First-principles data

| Crystal | Space group | Case | Method | Formation energy [eV] |
|---|---|---|---|---|
| Al₃Pt₂ | #164 | neutral vacant platinum site (Va_Pt), 30-atom supercell, Al-rich conditions | PET-OMAD-S (machine-learned potential) | 0.76 |